Compound  Case  Functional  Remark  Hirshfeld moment of Li [μB]  Net spin moment [μB]
Li single atom on a free-standing 1H-MoS2 monolayer with a single O-for-S substitution in the top S layer  initial adsorption site, atom arriving from below  r²SCAN+rVV10  the spin state depends on the k-mesh  0.00  1